Formula  Space group  Functional  Work function [eV]
(101)-oriented ScIn3 surface  I4/mmm, #139  r2SCAN+rVV10  4.3